Computed values

am-InGaZnO4, O atom (of a hydroxyl; neighbours Ga at 1.96 Å (which has 4 O), Zn at 2.03 Å (4 O), Zn at 2.32 Å (4 O); H at 0.974 Å; 0.97 Å from the defect) at an O vacancy holding two H (charge +2; as one H on metal and a hydroxyl; the missing O was bonded to 1 Ga and 3 Zn; nearest metals Zn at 1.8 Å, Zn at 1.9 Å, Zn at 2.7 Å, Ga at 3.1 Å and In at 3.4 Å)
functional: r²SCAN
remark: not checked against measurements; a learned potential made the glass; without the cell's charged background, about 0.2 eV higher per unit of positive charge; with the core hole its sign may differ
initial-state O 1s binding energy relative to the average for oxygen in the defect-free film: 1.31 eV
change in the atom's initial-state O 1s binding energy on introducing the defect: 1.14 eV